Calculations on WCl6 + HI → WCl5I + HCl (gas-phase protonolysis) with ωB97X-D3(BJ) yield a length of the newly formed W–I bond in the first product of 2.61 angstrom, a Mayer bond order of the first product's new tungsten–iodine bond of 1.24, a q_Hirshfeld(W) in product 1 of 0.53 e, a newly formed H–Cl bond distance in product 2 of 1.28 angstrom and a MBO of the newly formed H–Cl bond in product 2 of 0.99.